Computed values

Calculations on Mg2SiO4 in P-3m1 (+3% biaxial strain in the (0001) plane) with DFT (PBEsol) yield a strain-induced change in total energy of 12.53 meV per atom and a ⟨σ∥⟩ (tension positive) of 6.024 GPa.
With r2SCAN+D3(BJ)-ATM+SOC, we obtain for AgHg2GaTe4 in I-42m, tetragonal ((001) in-plane biaxial strain of +2.4%, no out-of-plane cell relaxation) a strain-induced change in total energy of 10.53 meV per atom and a ⟨σ∥⟩ (tension positive) of 2.055 GPa.
With SOGGA11, we obtain for hexagonal gallium(III) nitride (-2.4% uniaxial deformation along [1-100]) a strain-induced change in total energy of 5.417 meV per atom and a uniaxial stress (+ tensile, − compressive) of -6.194 GPa.
Calculations on tetragonal barium peroxide in I4/mmm, tetragonal (+4.5% [001]/[110] shear strain) with WC yield a strain-induced change in total energy of 2.746 meV per atom and a shearing stress (τ) of 1.217 GPa.
Calculations on K4InI3Br2 in C2/m, monoclinic (+3% uniaxial deformation along [010]) with r2SCAN meta-GGA yield a strain-induced change in total energy of 3.311 meV per atom and a uniaxial stress (+ tensile, − compressive) of 0.806 GPa.
Calculations on AlB4N5 in I-4m2, tetragonal (+2% strain along [110], no Poisson relaxation) with GFN1-xTB (tight binding) yield a strain-induced change in total energy of 4.625 meV per atom and a uniaxial stress (+ tensile, − compressive) of 10.63 GPa.
Calculations on FeRu3Ga12 in Amm2, orthorhombic ((001)-plane biaxial strain: +1.2%) with DFT (PBEsol) yield a strain-induced change in total energy of 3.469 meV per atom and a ⟨σ∥⟩ (tension positive) of 2.696 GPa.
Calculations on RbCsMgBrCl3 in I4mm, tetragonal ((001)-plane biaxial strain: +3%) with PBEsol+D3(BJ)+SOC yield a strain-induced change in total energy of 8.028 meV per atom and a ⟨σ∥⟩ (tension positive) of 1.381 GPa.
With DFT (PBEsol), we obtain for delafossite AgInO2 in R-3m (+2% uniaxial strain along [11-20]) a strain-induced change in total energy of 2.088 meV per atom and a uniaxial stress (+ tensile, − compressive) of 2.490 GPa.
With r2SCAN meta-GGA, we obtain for gamma-TaNO ((100) in-plane biaxial strain of +2.4%, no out-of-plane cell relaxation) a strain-induced change in total energy of 25.55 meV per atom and a ⟨σ∥⟩ (tension positive) of 11.97 GPa.
With r2SCAN+D3(BJ)-ATM, we obtain for CuAlTe2 in I-42d (-3% biaxial strain in the (100) plane) a strain-induced change in total energy of 12.39 meV per atom and a ⟨σ∥⟩ (tension positive) of -2.518 GPa.
With Vashishta (force field), we obtain for WZ indium(III) phosphide (+1.5% strain along [1-100], no Poisson relaxation) a strain-induced change in total energy of 1.876 meV per atom and a uniaxial stress (+ tensile, − compressive) of 1.535 GPa.
Calculations on D03 Cu3Al (-1% uniaxial deformation along [001]) with r2SCAN meta-GGA (remark: doubtful: the k-mesh, or the interpolation on it, may be too coarse) yield a strain-induced change in total energy of 0.183 meV per atom and a uniaxial stress (+ tensile, − compressive) of -0.375 GPa.
Calculations on lead metasilicate in Pm-3m, cubic ((001) in-plane biaxial strain of -4.5%, no out-of-plane cell relaxation) with PET-OMat-S (machine-learned potential) yield a strain-induced change in total energy of 66.06 meV per atom and a ⟨σ∥⟩ (tension positive) of -25.39 GPa.
Calculations on CsKAg2O4 in C2, monoclinic ((001)-plane biaxial strain: -1%) with SevenNet-l3i5 (machine-learned potential) yield a strain-induced change in total energy of 0.634 meV per atom and a ⟨σ∥⟩ (tension positive) of -0.439 GPa.
Calculations on SiN2 in Pa-3, cubic (-1% uniaxial deformation along [111]) with SevenNet-l3i5 (machine-learned potential) yield a strain-induced change in total energy of 1.486 meV per atom and a uniaxial stress (+ tensile, − compressive) of -6.281 GPa.
With r2SCAN meta-GGA, we obtain for CdBeZn2S4 in P3m1, trigonal (+4.5% [1-100]/[0001] shear strain) a strain-induced change in total energy of 3.139 meV per atom and a shearing stress (τ) of 1.136 GPa.
Calculations on Ag2AsS3 in Imm2 (-3% biaxial strain in the (100) plane) with DFT (PBEsol) (remark: doubtful) yield a strain-induced change in total energy of 10.61 meV per atom.
With DFT (PBEsol), we obtain for CoPd3 in P4/mmm (+1% biaxial strain in the (001) plane) (remark: doubtful) a strain-induced change in total energy of 1.621 meV per atom.
With r2SCAN meta-GGA, we obtain for cubic KTO (-1.2% uniaxial deformation along [001]) a strain-induced change in total energy of 2.602 meV per atom and a uniaxial stress (+ tensile, − compressive) of -5.564 GPa.
Calculations on epsilon-Ti2N in P42/mnm (-3% biaxial strain in the (110) plane) with GFN1-xTB (tight binding) yield a strain-induced change in total energy of 13.61 meV per atom and a ⟨σ∥⟩ (tension positive) of -5.787 GPa.
Calculations on low-pressure magnesium boron nitride ((11-20)-plane biaxial strain: -0.5%) with r2SCAN meta-GGA yield a strain-induced change in total energy of 0.433 meV per atom and a ⟨σ∥⟩ (tension positive) of -1.006 GPa.
With DFT (PBEsol), we obtain for ordered In0.25Al0.75N in Amm2, orthorhombic ((001) in-plane biaxial strain of +3%, no out-of-plane cell relaxation) a strain-induced change in total energy of 24.11 meV per atom and a ⟨σ∥⟩ (tension positive) of 10.59 GPa.
Calculations on cubic boron arsenide (+5.4% [110]/[001] shear strain) with DFT-LDA yield a strain-induced change in total energy of 18.92 meV per atom and a shearing stress (τ) of 8.441 GPa.